Simulation summary

| Compound | Space group | Functional | Result |
|---|---|---|---|
| Cd₃Nb₂O₈ | C2/m | r2SCAN+D3(BJ)-ATM | harmonic average of the effective mass of holes over crystal directions 2.034 mₑ |
| MgZn₂CdTeSSe₂ | Pm | r2SCAN | harmonic average of the effective mass of holes over crystal directions 0.339 mₑ; ω_max(Γ) of the simulation cell 302.4 1/cm; MgZn₂CdS₂Se₂–MgZn₂CdTe₂Se₂ mixing energy (Pm endmembers as reference) 20.16 meV/atom |
| Mg2V2O7 | C2/m | r2SCAN-L | harmonic average of the effective mass of holes over crystal directions 2.333 mₑ |
| Mg₂CdZnTe₄ | Amm2 | r2SCAN+rVV10 | harmonic average of the effective mass of holes over crystal directions 0.383 mₑ |